Simulation summary

Calculations on galenobismutite (PbBi<sub>2</sub>S<sub>4</sub>) with r2SCAN+rVV10 yield a Pb root mean square displacement (1D RMSD) at 0 K of 0.042 Å, a Bi root mean square displacement (1D RMSD) at 0 K of 0.038 Å and a S root mean square displacement (1D RMSD) at 0 K of 0.056 Å. With r2SCAN meta-GGA, we obtain for MnThSe<sub>3</sub> [Cmcm, orthorhombic] a Mn root mean square displacement (1D RMSD) at 0 K of 0.057 Å, a Th root mean square displacement (1D RMSD) at 0 K of 0.032 Å and a Se root mean square displacement (1D RMSD) at 0 K of 0.042 Å. With r2SCAN+U, we obtain for MgMnO3 [R-3] a Mg root mean square displacement (1D RMSD) at 0 K of 0.049 Å, a Mn root mean square displacement (1D RMSD) at 0 K of 0.034 Å and an O root mean square displacement (1D RMSD) at 0 K of 0.051 Å. With r2SCAN meta-GGA, we obtain for MgZnNI [Pnma, orthorhombic] a Mg root mean square displacement (1D RMSD) at 0 K of 0.063 Å, a Zn root mean square displacement (1D RMSD) at 0 K of 0.049 Å, a N root mean square displacement (1D RMSD) at 0 K of 0.055 Å and an I root mean square displacement (1D RMSD) at 0 K of 0.044 Å. With r2SCAN meta-GGA, we obtain for aluminium selenite (Al<sub>2</sub>(SeO<sub>3</sub>)<sub>3</sub>) [P6<sub>3</sub>/m, hexagonal] an Al root mean square displacement (1D RMSD) at 0 K of 0.047 Å, a Se root mean square displacement (1D RMSD) at 0 K of 0.037 Å and an O root mean square displacement (1D RMSD) at 0 K of 0.059 Å. Calculations on RbLiS [P4/nmm, tetragonal] with r2SCAN meta-GGA yield a Rb root mean square displacement (1D RMSD) at 0 K of 0.052 Å, a Li root mean square displacement (1D RMSD) at 0 K of 0.092 Å and a S root mean square displacement (1D RMSD) at 0 K of 0.058 Å. Calculations on sodium lutetium sulfide (NaLuS<sub>2</sub>) [R-3m, rhombohedral] with r2SCAN meta-GGA yield a Na root mean square displacement (1D RMSD) at 0 K of 0.070 Å, a Lu root mean square displacement (1D RMSD) at 0 K of 0.034 Å and a S root mean square displacement (1D RMSD) at 0 K of 0.050 Å. Calculations on MgPtTeO<sub>6</sub> [P-31c, trigonal] with r2SCAN meta-GGA yield a Mg root mean square displacement (1D RMSD) at 0 K of 0.053 Å, a Pt root mean square displacement (1D RMSD) at 0 K of 0.025 Å, a Te root mean square displacement (1D RMSD) at 0 K of 0.028 Å and an O root mean square displacement (1D RMSD) at 0 K of 0.051 Å.